First-principles data

Formula	Symmetry	Case	Method	Remark	Result
MgTi4S8	R-3m	P substituting for S (3-fold site), 1 in 32	GFN1-xTB (tight binding)	doubtful: it relaxed to a cell whose proportions differ from the given one's by over 8%	near-Fermi-level density of states (DOS, window half-width ≈ 0.4 eV) 1.897 states/eV per atom
Ti4Ni4Ge3Si	Pm	-	hybrid DFT (HSE06)	-	near-Fermi-level density of states (DOS, window half-width ≈ 0.4 eV) 0.228 states/eV per atom
GaIr2Zn	P4/mmm	neutral O interstitial defect, cell size N_atoms = 32	GAM	-	near-Fermi-level density of states (DOS, window half-width ≈ 0.4 eV) 0.351 states/eV per atom
Sc2BiS	C2/m	-	r2SCAN+SOC	-	near-Fermi-level density of states (DOS, window half-width ≈ 0.4 eV) 0.512 states/eV per atom
PdSn2Zr6	P31m	neutral Sn interstitial, cell size N_atoms = 27	DFT (r2SCAN)	-	near-Fermi-level density of states (DOS, window half-width ≈ 0.4 eV) 0.755 states/eV per atom
AlCa2O4	I4/mmm	neutral vacancy on the O sublattice (next to 2 Al), cell size N_atoms = 35	DFT (PBEsol)	-	near-Fermi-level density of states (DOS, window half-width ≈ 0.4 eV) 0.589 states/eV per atom
CGeLaZn2	Cmcm	-	optPBE-vdW	-	near-Fermi-level density of states (DOS, window half-width ≈ 0.4 eV) 0.409 states/eV per atom
ZrSe3	P21/m	Ir substituting for Se (site 3 of 3), 1 in 24	r2SCAN+D3(BJ)	-	near-Fermi-level density of states (DOS, window half-width ≈ 0.4 eV) 0.119 states/eV per atom; near-EF spin polarization -28.00 %; total spin magnetic moment of the cell 1 Bohr magnetons; largest on-site spin moment 0.833 Bohr magnetons
InGa3As3Sb	R3m	Si substituting for Ga (site 1 of 3), 1 in 12	DFT (PBEsol)	-	near-Fermi-level density of states (DOS, window half-width ≈ 0.4 eV) 0.170 states/eV per atom
CrO4Sc	I41/amd	-	hybrid DFT (HSE06)	-	near-Fermi-level density of states (DOS, window half-width ≈ 0.4 eV) 0.004 states/eV per atom; largest on-site spin moment 0.848 Bohr magnetons
BiRh4Sb3Sr2	C222	neutral vacancy on the Sr sublattice, cell size N_atoms = 30	HISS	-	near-Fermi-level density of states (DOS, window half-width ≈ 0.4 eV) 0.522 states/eV per atom
Nb2Se3Te	P-6m2	neutral Te on the Se site (site 1 of 3), cell size N_atoms = 36	vdW-DF-cx	-	near-Fermi-level density of states (DOS, window half-width ≈ 0.4 eV) 0.812 states/eV per atom
AlCuRhTi	F-43m	Si atom occupying an Al lattice site, substituted fraction x = 1/8	DFT (PBEsol)	-	near-Fermi-level density of states (DOS, window half-width ≈ 0.4 eV) 0.661 states/eV per atom
Ba4FN2	R-3m	C atom occupying a N lattice site, substituted fraction x = 1/8	hybrid DFT (HSE06)	-	near-Fermi-level density of states (DOS, window half-width ≈ 0.4 eV) 0.140 states/eV per atom
Ca2Cu3ZnGe4	P-4m2	-	HISS	-	near-Fermi-level density of states (DOS, window half-width ≈ 0.4 eV) 0.259 states/eV per atom
Cu4RhTa	F-43m	Pd atom occupying a Cu lattice site, doped with 25% palladium	hybrid DFT (HSE06)	-	near-Fermi-level density of states (DOS, window half-width ≈ 0.4 eV) 0.427 states/eV per atom